C11b MoSi₂(110) homojunction with an interfacial boron coverage of 7.1 atoms/nm², listed from the bottom up, close-packed rows parallel / DFT (r2SCAN) (remark: an idealized interface; a lower structure may exist) / Bader charge per area on the B (positive = electron loss): -4.3 e/nm²
BaCu2P4 [Fddd], r2SCAN structure, axes a < b < c / DFT (r2SCAN) / resistivity–mean free path product for transport along a, constant-λ approximation: 106 ×10⁻¹⁶ Ω m² / (ρ₀λ)_b, constant mean free path: 90.3 ×10⁻¹⁶ Ω m² / c-axis ρ₀λ figure of merit in the constant-mean-free-path approximation: 98.2 ×10⁻¹⁶ Ω m² / ρ·λ (constant-MFP model, with ρ taken as 3/Tr σ): 97.6 ×10⁻¹⁶ Ω m²